Computed values

With r2SCAN meta-GGA, we obtain for a Ga atom (bonded to 5 O; 3.68 Å from the defect) at an O vacancy (charge +2; the missing O was bonded to 2 In and 1 Zn; nearest metals Zn at 2.1 Å, In at 2.2 Å, In at 2.4 Å, Ga at 3.1 Å and Ga at 3.4 Å) in amorphous InGaZnO<sub>4</sub> (remark: not checked against measurements; a learned potential made the glass; without the cell's charged background, about 0.2 eV higher per unit of positive charge; with the core hole its sign may differ) an initial-state chemical shift of the Ga 1s binding energy from its mean in the defect-free film of -0.28 eV and an initial-state Ga 1s core-level shift (CLS) from the same atom's binding energy in the pristine structure of 0.26 eV.